Calculated properties

PET-OMAD-S (machine-learned potential) gives Hg₆S₅Se (R3m, rhombohedral) a V/N of 26 Å³ per atom. PBEsol gives Al₃AuCu₂Zr₃ (P6̄2m, hexagonal) a V/N of 17 Å³ per atom. HSE06+D3(BJ) gives gallium telluride (R3̄m, rhombohedral) (-1.5% uniaxial strain along [11-20]) a theoretical energy gap of 0.5 eV. Experimentally, unstrained GaTe (C2/m) has a band gap of 1.69 eV (298 K). r2SCAN predicts that FeIr₂Ni (I4̄m2, tetragonal) has a net magnetization of 1.0 μ_B/atom.